Simulation summary

Q: What does PBEsol give for Zr6CN5 (P2/m)?
A: The electronic density of states near the Fermi level (within about 0.4 eV) is 0.301 states/eV per atom.

Task: estimate the PBEsol result for a substitutional O impurity at the N site in Ti4CN (I-4m2) (1/5 substitution).
Answer: electronic density of states near the Fermi level (within about 0.4 eV) 0.564 states/eV per atom

Q: What does GFN1-xTB (tight binding) give for a neutral Se vacancy in NbWS2Se2 (P-6m2) (24-atom cell) (remark: doubtful: it relaxed to a cell whose proportions differ from the given one's by over 8%)?
A: The electronic density of states near the Fermi level (within about 0.4 eV) is 0.556 states/eV per atom.

Task: estimate the PBEsol result for Zn substituting for Co in RuCoAl2 (R-3m) (1 in 8).
Answer: electronic density of states near the Fermi level (within about 0.4 eV) 0.469 states/eV per atom

Q: What does rev-vdW-DF2 give for a neutral Ge self-interstitial in ordered Sn0.25Ge0.75 (P-4m2) (32-atom host supercell)?
A: The electronic density of states near the Fermi level (within about 0.4 eV) is 0.256 states/eV per atom.

Q: What does LDA give for Ga substituting for Si (next to 2 C) in Si3CGe2 (Imm2) (under +1.6% of biaxial strain in the (001) plane (on the ordered crystal's own axes), 16.7% Ga)?
A: The electronic density of states near the Fermi level (within about 0.4 eV) is 0.198 states/eV per atom.

Task: estimate the rSCAN result for a neutral vacant Sc site (site 2 of 5) in ScZr (P3m1) (40-atom host supercell).
Answer: electronic density of states near the Fermi level (within about 0.4 eV) 1.325 states/eV per atom

Q: What does PBEsol give for a neutral Ge-on-Si antisite (site 3 of 3) in ordered TiSi0.75Ge0.25 (P2/m) (32-atom host supercell)?
A: The electronic density of states near the Fermi level (within about 0.4 eV) is 0.579 states/eV per atom.

Q: What does PBE+rVV10L give for α-Ti (P63/mmc)?
A: The electronic density of states near the Fermi level (within about 0.4 eV) is 1.263 states/eV per atom.

Q: What does PBE give for Si substituting for Al (4-fold site) in BaIn2Al2 (Imm2) (25% Si)?
A: The electronic density of states near the Fermi level (within about 0.4 eV) is 0.335 states/eV per atom.

Task: estimate the revPBE result for Au substituting for Mg (12-fold site) in Mg2In (P-62m) (8.33% Au).
Answer: electronic density of states near the Fermi level (within about 0.4 eV) 0.408 states/eV per atom

Task: estimate the LDA result for Sb substituting for Si (site 2 of 3) in ZrTi3Si3Ge (Pm) (under +2.4% of biaxial strain in the (001) plane (on the ordered crystal's own axes), 8.33% Sb).
Answer: electronic density of states near the Fermi level (within about 0.4 eV) 0.474 states/eV per atom